Calculated properties

LAK on r2SCAN geometries predicts that an In atom (bonded to 5 O at 2.03 to 2.47 Å) in amorphous oxide with a metal composition of In:Ga:Zn = 4:1:1 (defect-free, melt-quenched sample 6) (remark: such values missed their lab check, which had only other elements; a learned potential made the glass) has a quadrupole coupling C_Q of ¹¹⁵In of -397 MHz.
rev-vdW-DF2 on r2SCAN+rVV10 geometries predicts that the reaction Ga-O + H2O → Ga-OH + H-O of one molecule with one Ga-O bond in glassy InGaZnO₄ (representative Ga–O bond of 1.87 Å, attacked Ga 5-coordinated by O, leaving O bonded to 1 Ga, 2 Zn and 1 In at 103°, 106° and 131° to the bond) (remark: not checked against measurements; a learned potential made the glass; other bonds change too; the search is unsure in glasses with a metal) has an energy of the molecule beside the bond before it reacts (relative to the free gas and the empty glass) of -0.01 eV.
HISS predicts that interstitial H next to interstitial O in 4H-SiC [P63mc] (net spin 1 μB at charge 0 and 0 μB at charge -1, in a metastable form at charge 0) (remark: one charge is never the lowest (negative U); this method missed its lab check) has a transition level above valence band (0/-1) of 0.91 eV and a transition level below conduction band (0/-1) of 2.77 eV.
LAK on r2SCAN geometries gives an In atom (bonded to 5 O at 2.09 to 2.25 Å) in amorphous InZnO_x (In/Zn = 2/1) (defect-free, melt-quenched sample 8) (remark: such values missed their lab check, which had only other elements; a learned potential made the glass; the sign means little, as η is near 1) a quadrupole coupling C_Q of ¹¹⁵In of -217 MHz.
HISS gives a C dangling bond with three Si back bonds near the interface of SiO₂ on 4H-SiC{0001} polar faces (0.8 Å into the 4H-SiC from interface 2, the C face, (000-1), of 4H-SiC against SiO2, total charge 0, reaction: C-H + HCl → C-Cl + H2) (remark: one path at one site in one model; the reactants have a lower arrangement; the products have a lower arrangement; not checked against measurements) a reaction energy (final less initial state) of 4.62 eV.
r2SCAN with half a core hole gives an O atom (neighbours Ga at 1.84 Å (which has 4 O), Zn at 1.88 Å (4 O), Ga at 1.93 Å (5 O)) in amorphous oxide with a metal composition of In:Ga:Zn = 1:4:1 (non-defective cell, melt-quench realization 4, spectrum broadened by 1 eV, photon energies calibrated using the experimental ZnO peak) (remark: not checked against measurements; a learned potential made the glass) a peak cross-section of the O K-edge absorption (1st of 4 peaks) of 0.89 Mb, a peak cross-section of the O K-edge absorption (2nd of 4 peaks) of 1.22 Mb, a peak cross-section of the O K-edge absorption (3rd of 4 peaks) of 0.85 Mb and a peak cross-section of the O K-edge absorption (4th of 4 peaks) of 0.48 Mb.
ωB97M-V//r2SCAN+rVV10 gives the reaction O-H* + O-InMe2* → (O)2InMe* + CH4 (later ligand exchange; following O-H* + InMe3 → O-InMe2* + CH4; the grafted In is bonded to one O and one OH of the surface) on hexagonal wurtzite ZnO(0001) surface hydroxylated with 5.6 bridge-bonded OH per nm² (cell cross-section 1.08 nm² parallel to the surface) (remark: not checked against measurements; may be largely strain; the polar slab has an unscreened field) a reaction energy (to the separated products) of 0.49 eV, a reaction energy (to the adsorbed products, before desorption) of 0.24 eV and a desorption energy of the gaseous product of 0.26 eV.
rev-vdW-DF2 gives HI adsorbed on CsCl-type RuSi(110), Ru/Si termination, I precoverage 5.1 nm⁻² (0.97 nm² of surface per periodic cell) a shortest bond from adsorbate I to surface Ru of 2.77 Å and a I-H bond length within the adsorbate of 1.68 Å.